Calculated properties

* Sc2AlF9 (P-3m1): DFT-r2SCAN Sc 3d PDOS per atom integrated over occupied states 1.0, DOS-weighted average of E − E_VBM over occupied Sc 3d states -2.25 eV, Al 3p PDOS per atom integrated over occupied states 0.5, DOS-weighted average of E − E_VBM over occupied Al 3p states -3.09 eV, F 2p PDOS per atom integrated over occupied states 5.6, DOS-weighted average of E − E_VBM over occupied F 2p states -1.54 eV
* C₅H₇Br₂ClN₂O (P2₁/c): r2SCAN+rVV10 C 2p PDOS per atom integrated over occupied states 2.4, DOS-weighted average of E − E_VBM over occupied C 2p states -5.67 eV, H 1s PDOS per atom integrated over occupied states 0.5, DOS-weighted average of E − E_VBM over occupied H 1s states -7.21 eV, O 2p PDOS per atom integrated over occupied states 5.0, DOS-weighted average of E − E_VBM over occupied O 2p states -4.32 eV
* C4H5N3 (Cmc21): r2SCAN+rVV10 C 2p PDOS per atom integrated over occupied states 2.7, DOS-weighted average of E − E_VBM over occupied C 2p states -4.96 eV, H 1s PDOS per atom integrated over occupied states 0.6, DOS-weighted average of E − E_VBM over occupied H 1s states -5.32 eV, N 2p PDOS per atom integrated over occupied states 3.6, DOS-weighted average of E − E_VBM over occupied N 2p states -3.00 eV
* La₂AuGa₂ (C2/m): DFT-r2SCAN L* (CIELAB colour) 77, CIE a* 0.00, CIE 1976 b* coordinate 2, CIELAB chroma C* 2
* Nb₂FePd₉ (P4/mmm): DFT-r2SCAN orbital-resolved DOS at E_F for Nb 4d (eV⁻¹ per Nb atom) 0.96, orbital-resolved DOS at E_F for Fe 3d (eV⁻¹ per Fe atom) 0.38, orbital-resolved DOS at E_F for Pd 4d (eV⁻¹ per Pd atom) 0.097
* SrRhGe (P4/nmm): r2SCAN+rVV10 (remark: metallic, and in good metals electrons carry most of the heat) Pugh's ratio B/G 1.24, longitudinal speed of sound 3.57 km/s, shear sound velocity 2.23 km/s, average speed of sound 2.46 km/s, Debye temperature 251 K, κ_ph,min 0.53 W/mK
* Sc6As2PSe3 (C2/m): DFT-r2SCAN L* (CIELAB colour) 60, CIE a* -1, CIE 1976 b* coordinate -6, CIELAB chroma C* 6
* NiPtP (P2₁/m): DFT-r2SCAN energy width ΔE of the hyperbolic window 0.00 eV, interband ε_2 averaged over 800–2500 nm 27